| Crystal | Space group | Functional | Volumetric mass density [g/cm^3] | E_hull (compound itself excluded from the hull) [meV/atom] | Cohesive energy [eV/atom] | Density of states at the Fermi energy [per eV per atom] |
|---|---|---|---|---|---|---|
| monoclinic CaGa5Si3 | C2/m | r2SCAN | 4.32 | 48 | 3.55 | 0.19 |
| hexagonal TiAlAs2 | P6_3/mmc | r2SCAN+rVV10 | 5.21 | 363 | 4.18 | 0.67 |
| orthorhombic Cu5In3 | Pmm2 | r2SCAN | 8.82 | 77 | 3.30 | 0.26 |
| Ti2Nb3C | C2 | r2SCAN | 6.88 | 22 | 6.40 | 0.99 |